crystal  case  method  remark  result
bare Rh(111)  band of the antisymmetric B-F stretch of F bonded to B (one mode per cell) at the reacting site before the step F* + BF2* → BF3 (earlier: BF3 dissociates at its bond to F), 1.0 nm² cell  r2SCAN+rVV10  not checked against measurements  infrared band strength per cell for out-of-plane polarisation 13 km/mol
bixbyite indium(III) oxide  substitutional molybdenum impurity at the indium site paired with a substitutional magnesium impurity at the indium site, charge +1, spin 1/2, on the In site with 6 O at a mean 2.18 Å and the In site with 6 O at a mean 2.19 Å, about C1 symmetry, nucleus: In with 6 O at 2.12 to 2.27 Å, 3.4 Å from the atom with the most spin  HSE06 hybrid DFT  the isotropic part lacks core polarization  indium-115 isotropic HFC constant 198 MHz; axial component of the ¹¹⁵In hyperfine tensor, (A∥ − a_iso)/2 4.83 MHz